We ran DFT (r2SCAN) on an O atom (neighbours Ga at 1.81 Å (which has 3 O), Zn at 1.91 Å (4 O), In at 2.08 Å (5 O); 3.01 Å from the defect) at an O vacancy (charge +1; the missing O was bonded to 1 In and 2 Ga; nearest metals In at 1.8 Å, Ga at 1.8 Å, Ga at 2.8 Å, Ga at 3.2 Å and Zn at 3.6 Å) in low-density a-InGaZnO4 model with ρ = 4.75 g·cm⁻³ (remark: not checked against measurements; a learned potential made the glass; this form is never the stable one in HSE06) and found that its isotropic ¹⁷O hyperfine coupling is -39.1 MHz, its principal ¹⁷O hyperfine value (smallest in size) is -28.9 MHz, its principal ¹⁷O hyperfine value (middle in size) is -29.1 MHz and its principal ¹⁷O hyperfine value (largest in size) is -59.4 MHz.